| Crystal | Symmetry | System | Method | Remark | Result |
|---|---|---|---|---|---|
| ZrTi2VC4 | Pmmm | -2.4% biaxial strain in the (001) plane | GFN1-xTB (tight binding) | - | energy relative to the unstrained cell 17.46 meV/atom; mean in-plane stress, positive in tension -12.35 GPa |
| BN | - | free-standing 2D crystal, under an in-plane biaxial strain of +0.75% | MACE-MPA-0 (machine-learned potential) | - | energy relative to the unstrained cell 2.490 meV/atom; mean in-plane stress, positive in tension 1.933 N/m |
| hexagonal close-packed Zr | - | -1% axial strain in the [11-20] direction | EAM (force field) | - | energy relative to the unstrained cell 0.666 meV/atom; uniaxial stress, positive in tension -0.897 GPa |
| Cd<sub>2</sub>Al<sub>3</sub>GaS<sub>8</sub> | C2, monoclinic | (010) plane strained biaxially by +4.5%, remaining dimensions unchanged | PET-OMAD-S (machine-learned potential) | - | energy relative to the unstrained cell 21.79 meV/atom; mean in-plane stress, positive in tension 3.175 GPa |
| BaPbHfZrO<sub>6</sub> | Pmmm, orthorhombic | -1% axial strain in the [010] direction | DFT-r2SCAN | - | energy relative to the unstrained cell 1.060 meV/atom; uniaxial stress, positive in tension -2.353 GPa |
| Sc<sub>2</sub>ZnPb | P4/mmm, tetragonal | +4.5% strain along the [100] axis, no transverse cell relaxation | PET-OMat-S (machine-learned potential) | - | energy relative to the unstrained cell 9.319 meV/atom; uniaxial stress, positive in tension 2.876 GPa |
| BaSrRu<sub>2</sub>O<sub>6</sub> | Imm2, orthorhombic | (001) plane strained biaxially by -2.4%, remaining dimensions unchanged | DFT-PBE | doubtful | energy relative to the unstrained cell 19.19 meV/atom |
| tetragonal rutile SnO<sub>2</sub> | - | -1.5% axial strain in the [001] direction | DFT-PBEsol | - | energy relative to the unstrained cell 2.715 meV/atom; uniaxial stress, positive in tension -4.644 GPa |